First-principles data

Task: estimate the r2SCAN result for FeTa2B2 [P4/mbm, No. 127].
Answer: avg. on-site spring constant k of Ta 327 N/m, avg. on-site spring constant k of Fe 192 N/m and avg. on-site spring constant k of B 218 N/m

Q: What does r2SCAN give for BaNb4O6 [P4/mmm]?
A: The avg. on-site spring constant k of Ba is 87 N/m, the avg. on-site spring constant k of Nb is 304 N/m and the avg. on-site spring constant k of O is 184 N/m.

Task: estimate the r²SCAN+rVV10 result for MnCuRbTe2 [I-4m2, No. 119].
Answer: avg. on-site spring constant k of Rb 25 N/m, avg. on-site spring constant k of Cu 35 N/m, avg. on-site spring constant k of Mn 94 N/m and avg. on-site spring constant k of Te 97 N/m

Task: estimate the r2SCAN result for CeSiO4 [I41/amd].
Answer: avg. on-site spring constant k of Ce 280 N/m, avg. on-site spring constant k of Si 671 N/m and avg. on-site spring constant k of O 258 N/m

Q: What does r²SCAN+rVV10 give for Rb2S [Pnma]?
A: The avg. on-site spring constant k of Rb is 32 N/m and the avg. on-site spring constant k of S is 47 N/m.

Q: What does r²SCAN+U give for CrGaO3 [C2/c, No. 15]?
A: The avg. on-site spring constant k of Ga is 361 N/m, the avg. on-site spring constant k of Cr is 373 N/m and the avg. on-site spring constant k of O is 265 N/m.

Task: estimate the r²SCAN+U result for Mn2GeO4 [Pbam].
Answer: avg. on-site spring constant k of Mn 146 N/m, avg. on-site spring constant k of Ge 394 N/m and avg. on-site spring constant k of O 206 N/m

Q: What does r2SCAN give for LiTiO(AsO4) (lithium titanyl arsenate) [Pnma, No. 62]?
A: The avg. on-site spring constant k of Li is 44 N/m, the avg. on-site spring constant k of Ti is 434 N/m, the avg. on-site spring constant k of As is 795 N/m and the avg. on-site spring constant k of O is 272 N/m.

Q: What does r2SCAN give for BaSnP2O8 [P-3, No. 147]?
A: The avg. on-site spring constant k of Ba is 67 N/m, the avg. on-site spring constant k of Sn is 467 N/m, the avg. on-site spring constant k of P is 1022 N/m and the avg. on-site spring constant k of O is 349 N/m.

Q: What does r²SCAN+rVV10 give for Sb2Te3 (antimony(III) telluride) [C2/m, No. 12]?
A: The avg. on-site spring constant k of Sb is 80 N/m and the avg. on-site spring constant k of Te is 73 N/m.

Task: estimate the r²SCAN+rVV10 result for Hf2TiS6 [C2/m].
Answer: avg. on-site spring constant k of Hf 191 N/m, avg. on-site spring constant k of Ti 131 N/m and avg. on-site spring constant k of S 137 N/m

Q: What does r²SCAN+U give for CoNiFrF6 [Imma, No. 74]?
A: The avg. on-site spring constant k of Fr is 25 N/m, the avg. on-site spring constant k of Ni is 241 N/m, the avg. on-site spring constant k of Co is 353 N/m and the avg. on-site spring constant k of F is 113 N/m.

Q: What does r2SCAN give for Rb2Zr(IO3)6 [R-3]?
A: The avg. on-site spring constant k of Rb is 34 N/m, the avg. on-site spring constant k of Zr is 342 N/m, the avg. on-site spring constant k of I is 598 N/m and the avg. on-site spring constant k of O is 213 N/m.

Q: What does r2SCAN give for Zn2LaPN4 [I-42m, No. 121]?
A: The avg. on-site spring constant k of La is 192 N/m, the avg. on-site spring constant k of Zn is 148 N/m, the avg. on-site spring constant k of P is 661 N/m and the avg. on-site spring constant k of N is 289 N/m.

Task: estimate the r2SCAN result for BaZr2F10 [C2/c].
Answer: avg. on-site spring constant k of Ba 85 N/m, avg. on-site spring constant k of Zr 482 N/m and avg. on-site spring constant k of F 124 N/m

Q: What does r2SCAN give for Ruddlesden–Popper TiLaLiO4?
A: The avg. on-site spring constant k of Li is 63 N/m, the avg. on-site spring constant k of La is 204 N/m, the avg. on-site spring constant k of Ti is 442 N/m and the avg. on-site spring constant k of O is 182 N/m.